DFT results

## LaSnBr$_5$ [P2$_1$/m]
r2SCAN+rVV10 results
ΔE$_f$: -1.60 eV per atom

## wurtz-kesterite Li$_2$ZnSnS$_4$
DFT (r2SCAN) results
single-crystal elastic constant C11: 81.1 GPa
single-crystal elastic constant C12: 24.1 GPa
single-crystal elastic constant C13: 24.2 GPa
single-crystal elastic constant C22: 72.7 GPa
single-crystal elastic constant C23: 32.6 GPa
single-crystal elastic constant C33: 62.3 GPa